Calculated properties

compound; case; method; remark; migration activation energy Em of the C interstitial along [-101] [eV]; migration activation energy Em of the C interstitial along [1-21] [eV]
C diffusion along the coherent interface of Ir(111) with Ru(0001); 1:1 surface cells in registry, relative rotation 0°, ruthenium strained by 0.5% and 0.5%; RPBE; "the same calculation in r2SCAN missed its lab check; an idealized interface"; 1.26; 1.26